Calculations on NbCo2Ni (R-3m) with PBEsol+DMFT yield a largest persistent d-electron local moment in the paramagnet of 0.226 μB, a largest unscreened (instantaneous) d-shell local moment of 1.736 μB and a quasiparticle mass enhancement factor m*/mb of 1.512. With r2SCAN, we obtain for PtPd4AgAu3 (Imm2) a volume per atom of 16.1 Å³ per atom. Calculations on NdTl3 (Pm-3m) with r2SCAN yield a DOS near EF (about ±0.4 eV) of 1.359 states/eV per atom and a highest spin moment of any atom of 3.360 μB. Calculations on LaAlTaNbO8 (P2) with SevenNet-l3i5+D3(BJ) (machine-learned potential) yield a volume per atom of 12.2 Å³ per atom. With optPBE-vdW, we obtain for substitutional vanadium in elemental ruthenium (on 1 of 36 sublattice sites) a DOS near EF (about ±0.4 eV) of 0.838 states/eV per atom. With rev-vdW-DF2, we obtain for InAl2PSb2 (P3m1) (remark: doubtful: it includes the strain energy of another functional's geometry) a formation energy from the elements of -0.15 eV per atom. Calculations on a neutral F vacancy in Rb2OsO2F4 (C2/m) (36-atom cell) with HSE06 yield a calculated max. energy gap near EF of 1.296 eV, a calculated HOMO-LUMO gap of 1.210 eV, a net spin magnetization integrated over the cell of 1 μB and a highest spin moment of any atom of 0.430 μB. Calculations on a film with its surfaces parallel to the (11-20) planes of Ti6GaN (around 12 Å in thickness, indices relative to the ordered structure's axes, outermost Ti exchanged for Zr) with PBEsol yield a work function of 3.51 eV. With r2SCAN+D3(BJ), we obtain for a neutral oxygen monovacancy (V_O) (site 5 of 10) in MgZrTiO5 (Cm) (48-atom supercell, referenced to the pure elements) (remark: doubtful: it includes the strain energy of another functional's geometry) a defect formation enthalpy ΔHf of 5.94 eV. With r2SCAN+D3(BJ), we obtain for Cd substituting for In (site 3 of 6) in a sheet of In6Ga2TeSe7 (1 in 12) a net spin magnetization integrated over the cell of 1 μB and a highest spin moment of any atom of 0.114 μB. Calculations on RbZnP (P-6m2) with HSE06 yield a calculated electronic band gap of 1.36 eV. With HSE06, we obtain for Sr2MgS3(10-10) surface (P-3m1) (film thickness 3.5 Å) a calculated electronic band gap of 1.59 eV.